DFT-r2SCAN predicts that A15 V3Ir in Pm-3n has a longitudinal sound speed of 6.40 km/s, a transverse sound velocity of 3.55 km/s and a θ_D of 493 K. As measured, it has a Debye temperature of 460 K (A15).